Computed values

crystal  system  theory  remark  ΔE_B(Ga 1s, initial state) with respect to the pristine-film Ga average [eV]  initial-state Ga 1s core-level binding energy shift relative to the same atom in the defect-free structure [eV]
InGaZnO₄ quenched into the amorphous state at 3 K ps⁻¹  Ga atom (bonded to 4 O; 3.93 Å from the defect) at an O vacancy holding one H (charge +1; as H on metal; the missing O was bonded to 1 In, 1 Ga and 2 Zn; nearest metals Zn at 1.8 Å, In at 2.2 Å, Zn at 2.3 Å, Zn at 3.0 Å and Ga at 3.1 Å)  r²SCAN  not checked against measurements; a learned potential made the glass; without the cell's charged background, about 0.2 eV higher per unit of positive charge; with the core hole its sign may differ  -0.19  -0.03